Crystal, Case, Theory, Remark, Result
isolated neutral Sr–Ba atom pair, "state: lowest found, energy reference: free atoms", scalar-relativistic Hartree-Fock, not checked against measurements, interatomic potential energy U(r) at r = 3.75 Å 0.265 eV
isolated neutral Cl–Nb atom pair, "state: lowest found, energy reference: free atoms", scalar-relativistic LDA, not checked against measurements, interatomic potential energy U(r) at r = 0.25 Å 7596.3 eV; interatomic potential energy U(r) at r = 0.3 Å 4984.4 eV; interatomic potential energy U(r) at r = 0.35 Å 3469.9 eV; interatomic potential energy U(r) at r = 0.4 Å 2462.8 eV; interatomic potential energy U(r) at r = 0.45 Å 1749.8 eV; interatomic potential energy U(r) at r = 0.5 Å 1276.5 eV
an isolated pair of neutral N and Pd atoms, "lowest electronic state found, relative to the separate atoms", scalar-relativistic MP2, not checked against measurements, interatomic potential energy U(r) at r = 1 Å 36.00 eV; interatomic potential energy U(r) at r = 1.1 Å 20.07 eV; interatomic potential energy U(r) at r = 1.2 Å 10.35 eV; interatomic potential energy U(r) at r = 1.3 Å 4.395 eV; interatomic potential energy U(r) at r = 1.4 Å 1.170 eV; interatomic potential energy U(r) at r = 1.5 Å -0.542 eV
isolated neutral Cr–I atom pair, "state: lowest found, energy reference: free atoms", scalar-relativistic CCSD(T), not checked against measurements, interatomic potential energy U(r) at r = 1.6 Å 13.58 eV; interatomic potential energy U(r) at r = 1.8 Å 4.207 eV; interatomic potential energy U(r) at r = 2 Å -0.212 eV; interatomic potential energy U(r) at r = 2.2 Å -2.149 eV
an isolated pair of neutral Sc and Te atoms, "lowest electronic state found, relative to the separate atoms", scalar-relativistic MP2, not checked against measurements, interatomic potential energy U(r) at r = 1.2 Å 80.53 eV; interatomic potential energy U(r) at r = 1.3 Å 54.26 eV; interatomic potential energy U(r) at r = 1.4 Å 36.62 eV; interatomic potential energy U(r) at r = 1.5 Å 24.61 eV; interatomic potential energy U(r) at r = 1.6 Å 15.96 eV; interatomic potential energy U(r) at r = 1.8 Å 5.219 eV
isolated neutral Ga–Xe atom pair, "state: lowest found, energy reference: free atoms", scalar-relativistic MP2, not checked against measurements, interatomic potential energy U(r) at r = 1.3 Å 57.14 eV; interatomic potential energy U(r) at r = 1.4 Å 39.76 eV; interatomic potential energy U(r) at r = 1.5 Å 27.88 eV; interatomic potential energy U(r) at r = 1.6 Å 19.66 eV; interatomic potential energy U(r) at r = 1.8 Å 9.924 eV; interatomic potential energy U(r) at r = 2 Å 5.103 eV
isolated neutral Ca–Hg atom pair, "state: lowest found, energy reference: free atoms", scalar-relativistic Hartree-Fock, not checked against measurements, interatomic potential energy U(r) at r = 1.3 Å 54.84 eV; interatomic potential energy U(r) at r = 1.4 Å 38.75 eV; interatomic potential energy U(r) at r = 1.5 Å 27.93 eV; interatomic potential energy U(r) at r = 1.6 Å 20.35 eV; interatomic potential energy U(r) at r = 1.8 Å 11.11 eV; interatomic potential energy U(r) at r = 2 Å 6.281 eV
an isolated pair of neutral Xe and Ta atoms, "lowest electronic state found, relative to the separate atoms", scalar-relativistic r2SCAN, "not checked against measurements; lacks spin-orbit coupling, which matters here", interatomic potential energy U(r) at r = 1.2 Å 139.7 eV; interatomic potential energy U(r) at r = 1.3 Å 95.86 eV; interatomic potential energy U(r) at r = 1.4 Å 66.02 eV; interatomic potential energy U(r) at r = 1.5 Å 45.36 eV; interatomic potential energy U(r) at r = 1.6 Å 31.19 eV; interatomic potential energy U(r) at r = 1.8 Å 14.73 eV
an isolated pair of neutral Bi atoms, "lowest electronic state found, relative to the separate atoms", scalar-relativistic ωB97M-V, not checked against measurements, interatomic potential energy U(r) at r = 0.45 Å 8765.0 eV; interatomic potential energy U(r) at r = 0.5 Å 6185.6 eV; interatomic potential energy U(r) at r = 0.6 Å 3353.4 eV; interatomic potential energy U(r) at r = 0.7 Å 1952.2 eV; interatomic potential energy U(r) at r = 0.8 Å 1184.1 eV; interatomic potential energy U(r) at r = 0.9 Å 739.4 eV
isolated neutral P–Cu atom pair, "state: lowest found, energy reference: free atoms", scalar-relativistic PBE0, not checked against measurements, interatomic potential energy U(r) at r = 0.5 Å 837.2 eV; interatomic potential energy U(r) at r = 0.6 Å 485.1 eV; interatomic potential energy U(r) at r = 0.7 Å 275.0 eV; interatomic potential energy U(r) at r = 0.8 Å 156.2 eV; interatomic potential energy U(r) at r = 0.9 Å 91.93 eV; interatomic potential energy U(r) at r = 1 Å 56.16 eV
isolated neutral Ti–Se atom pair, "state: lowest found, energy reference: free atoms", scalar-relativistic Hartree-Fock, not checked against measurements, interatomic potential energy U(r) at r = 1.2 Å 51.22 eV; interatomic potential energy U(r) at r = 1.3 Å 34.37 eV; interatomic potential energy U(r) at r = 1.4 Å 23.20 eV; interatomic potential energy U(r) at r = 1.5 Å 14.91 eV; interatomic potential energy U(r) at r = 1.6 Å 9.109 eV; interatomic potential energy U(r) at r = 1.8 Å 2.419 eV
isolated neutral He–F atom pair, "state: lowest found, energy reference: free atoms", scalar-relativistic PBE0, not checked against measurements, interatomic potential energy U(r) at r = 1.2 Å 2.145 eV; interatomic potential energy U(r) at r = 1.3 Å 1.390 eV; interatomic potential energy U(r) at r = 1.4 Å 0.897 eV; interatomic potential energy U(r) at r = 1.5 Å 0.576 eV; interatomic potential energy U(r) at r = 1.6 Å 0.367 eV; interatomic potential energy U(r) at r = 1.8 Å 0.143 eV